First-principles data

2H-AlN, phosphorus interstitial defect, defects of charge -1, no scattering by free electrons or holes, mean over crystal directions by r²SCAN + T-matrix and Boltzmann transport (remark: this method missed its lab check on dopants that give free carriers; the defect's scattering is probably a little low) → lattice thermal conductivity at 300 K for a defect concentration of 1 × 10¹⁷ cm⁻³ 341 W m-1 K-1, lattice thermal conductivity κ_L (300 K, 1e18 defects/cm³) 319 W m-1 K-1, k_L (300 K, defect conc. 1e19 cm⁻³) 226 W m-1 K-1, lattice thermal conductivity (LTC) with 1 × 10^20 defects/cm^3 at T = 300 K 87.7 W m-1 K-1
zinc-blende GeSi (F-43m), La on Ge's site, ordered model, charge -1, La relaxed off the site, like an interstitial beside a vacancy, no free-carrier scattering, 1e20 defects/cm³ by r²SCAN + T-matrix and Boltzmann transport (remark: this method missed its lab check on dopants that give free carriers; the real, disordered material conducts heat much less well; rough, as an atom is too loosely held to be harmonic) → phonon thermal conductivity k_ph at 300 K for a Casimir length of 20 nm 5.84 W m-1 K-1, phonon thermal conductivity k_ph at 300 K for a Casimir length of 100 nm 9.29 W m-1 K-1, phonon thermal conductivity k_ph at 300 K for a Casimir length of 1000 nm 12.4 W m-1 K-1
rutile GeO2 (P42/mnm), As on Ge's site, charge +1, no free-carrier scattering, 1e20 defects/cm³, averaged over directions by r²SCAN + T-matrix and Boltzmann transport (remark: this method missed its lab check on dopants that give free carriers; the defect's scattering is probably a little low; the change in the bonds probably reaches beyond the atoms calculated) → phonon thermal conductivity k_ph at 300 K for a Casimir length of 20 nm 14.8 W m-1 K-1, phonon thermal conductivity k_ph at 300 K for a Casimir length of 100 nm 27.2 W m-1 K-1, phonon thermal conductivity k_ph at 300 K for a Casimir length of 1000 nm 42.0 W m-1 K-1
4H-SiC (P6_3mc), tungsten substituting for carbon, polytype 4H, h site of the C sublattice, uncharged, W relaxed off-center like a vacancy-adjacent interstitial, mean over directions by PBEsol (partly with r²SCAN force constants) + T-matrix and Boltzmann transport (remark: the same calculation in r2SCAN missed its lab check; rough, as it's largely extrapolated to long waves; from a small supercell, whose images affect the defect strongly) → k_L (300 K, defect conc. 1e21 cm⁻³) 28.2 W m-1 K-1
α-Ga2O3, hafnium substituting for gallium, defects of charge +1, no scattering by free electrons or holes, mean over crystal directions by PBEsol (partly with r²SCAN force constants) + T-matrix and Boltzmann transport (remark: the same calculation in r2SCAN missed its lab check on dopants that give free carriers; the defect's scattering is probably a little low) → lattice thermal conductivity at 300 K for a defect concentration of 1 × 10¹⁷ cm⁻³ 15.2 W m-1 K-1, lattice thermal conductivity κ_L (300 K, 1e18 defects/cm³) 15.2 W m-1 K-1, k_L (300 K, defect conc. 1e19 cm⁻³) 14.9 W m-1 K-1, lattice thermal conductivity (LTC) with 1 × 10^20 defects/cm^3 at T = 300 K 12.9 W m-1 K-1, k_L (300 K, defect conc. 1e21 cm⁻³) 8.01 W m-1 K-1
rhombohedral ZnInGaO4 (R3m), arsenic substituting for gallium, ordered approximant, 1e20 defects/cc, each with charge +2, excl. free-carrier scattering, directional avg. by HSE06 (partly with r²SCAN force constants) + T-matrix and Boltzmann transport (remark: the same calculation in r2SCAN missed its lab check on dopants that give free carriers; the defect's scattering is probably a little low; the real, disordered material conducts heat much less well) → phonon thermal conductivity k_ph at 300 K for a Casimir length of 20 nm 5.25 W m-1 K-1, phonon thermal conductivity k_ph at 300 K for a Casimir length of 100 nm 9.36 W m-1 K-1, phonon thermal conductivity k_ph at 300 K for a Casimir length of 1000 nm 16.0 W m-1 K-1
β-Si3N4 (P63/m), interstitial H, charge -1, no free-carrier scattering, 1e20 defects/cm³ by r²SCAN + T-matrix and Boltzmann transport (remark: this method missed its lab check on dopants that give free carriers; the defect's scattering is probably a little low; this method makes the pure crystal's conductivity far too high) → in-plane (⊥ c) lattice thermal conductivity at 300 K 106 W m-1 K-1, lattice contribution to the thermal conductivity in the c direction at 300 K 214 W m-1 K-1
zincblende BP (F-43m), germanium substituting for boron, 1×10²⁰ cm⁻³ of defects in the +1 charge state, neglecting phonon-carrier scattering by PBEsol (partly with r²SCAN force constants) + T-matrix and Boltzmann transport (remark: the same calculation in r2SCAN missed its lab check on dopants that give free carriers; from a small supercell, whose images affect the defect strongly) → phonon thermal conductivity k_ph at 300 K for a Casimir length of 20 nm 26.6 W m-1 K-1, phonon thermal conductivity k_ph at 300 K for a Casimir length of 100 nm 58.9 W m-1 K-1, phonon thermal conductivity k_ph at 300 K for a Casimir length of 1000 nm 98.8 W m-1 K-1
cubic BAs (F-43m), interstitial H, charge -1, no free-carrier scattering by PBEsol (partly with r²SCAN force constants) + T-matrix and Boltzmann transport (remark: the same calculation in r2SCAN missed its lab check on dopants that give free carriers; from a small supercell, whose images affect the defect strongly) → lattice thermal conductivity at 300 K for a defect concentration of 1 × 10¹⁷ cm⁻³ 1240 W m-1 K-1, lattice thermal conductivity κ_L (300 K, 1e18 defects/cm³) 1130 W m-1 K-1, k_L (300 K, defect conc. 1e19 cm⁻³) 644 W m-1 K-1, lattice thermal conductivity (LTC) with 1 × 10^20 defects/cm^3 at T = 300 K 194 W m-1 K-1, k_L (300 K, defect conc. 1e21 cm⁻³) 69.2 W m-1 K-1
diamond cubic Si (Fd-3m), calcium at a substitutional site, defect charge +1, spin moment 1 μ_B, off-site Ca configuration, n_def = 1×10²⁰ cm⁻³, scattering by free carriers excluded by r²SCAN + T-matrix and Boltzmann transport (remark: this method missed its lab check on dopants that give free carriers; leaves out scattering by the defect's spin or reorientation; rough, as its spin state depends on the k-points; rough, as an atom is too loosely held to be harmonic; its structure depends on the supercell's size) → LTC at 300 K with the defect modelled solely by its mass difference ΔM 152 W m-1 K-1, phonon thermal conductivity at 300 K with defect-induced force-constant changes but no mass difference 43.2 W m-1 K-1
zincblende InAs (F-43m), zirconium substituting for indium, 1×10²⁰ cm⁻³ of defects in the +1 charge state, neglecting phonon-carrier scattering by PBEsol (partly with r²SCAN force constants) + T-matrix and Boltzmann transport (remark: the same calculation in r2SCAN missed its lab check on dopants that give free carriers; the host's gap nearly or wholly closes in this functional) → LTC at 300 K with the defect modelled solely by its mass difference ΔM 20.1 W m-1 K-1
cubic GaAs, titanium substituting for gallium, 1×10²⁰ cm⁻³ of defects in the +1 charge state, neglecting phonon-carrier scattering by HSE06 (partly with r²SCAN force constants) + T-matrix and Boltzmann transport (remark: the same calculation in r2SCAN missed its lab check on dopants that give free carriers; the defect's scattering is probably a little low; from a small supercell, whose images affect the defect strongly) → phonon thermal conductivity at 300 K with defect-induced force-constant changes but no mass difference 29.2 W m-1 K-1
sphalerite ZnTe, cadmium substituting for zinc, neutral defects at 1e20 cm⁻³ by r²SCAN + T-matrix and Boltzmann transport (remark: this method missed its lab check; a lower structure may have been missed; this charge state may not be the stable one) → phonon thermal conductivity k_ph at 300 K for a Casimir length of 20 nm 2.71 W m-1 K-1, phonon thermal conductivity k_ph at 300 K for a Casimir length of 100 nm 5.50 W m-1 K-1, phonon thermal conductivity k_ph at 300 K for a Casimir length of 1000 nm 10.5 W m-1 K-1
wurtzite GaN, gadolinium substituting for gallium, neutral defects, 1 × 10²⁰ cm⁻³, directionally averaged by HSE06 (partly with r²SCAN force constants) + T-matrix and Boltzmann transport (remark: the same calculation in r2SCAN missed its lab check; from a small supercell, whose images affect the defect strongly) → LTC at 300 K with the defect modelled solely by its mass difference ΔM 131 W m-1 K-1, phonon thermal conductivity at 300 K with defect-induced force-constant changes but no mass difference 130 W m-1 K-1
alpha-Al2O3, indium substituting for aluminum, charge state -2, off-center In, free-carrier scattering neglected, defect concentration 1×10²⁰ cm⁻³, directionally averaged by r²SCAN + T-matrix and Boltzmann transport (remark: this method missed its lab check on dopants that give free carriers; may not be converged in the phonon mesh) → LTC at 300 K with the defect modelled solely by its mass difference ΔM 30.4 W m-1 K-1
cubic diamond (C), sodium at a substitutional site, charge state 0, 3 unpaired spins, defect concentration 1e20 cm⁻³ by PBEsol (partly with r²SCAN force constants) + T-matrix and Boltzmann transport (remark: the same calculation in r2SCAN missed its lab check; leaves out scattering by the defect's spin or reorientation; from a small supercell, whose images affect the defect strongly; rough, as a distortion around the defect is nearly unstable) → LTC at 300 K with the defect modelled solely by its mass difference ΔM 1310 W m-1 K-1, phonon thermal conductivity at 300 K with defect-induced force-constant changes but no mass difference 584 W m-1 K-1